Simulation summary

When an O atom (bonded to 1 In, 1 Ga and 2 Zn; 3.06 Å from the defect) at an O vacancy (charge 0; the missing O was bonded to 2 In and 1 Ga; nearest metals In at 1.9 Å, In at 2.0 Å, Ga at 2.9 Å, Zn at 3.9 Å and Zn at 4.0 Å) in a-InGaZnO4 at a low density of 5.53 g/cm³ is calculated with DFT-r2SCAN (remark: such values missed their lab check; a learned potential made the glass), the electric quadrupole coupling constant C_Q of the O-17 nucleus is 1.61 MHz and the electric-field-gradient (EFG) asymmetry η is 0.83.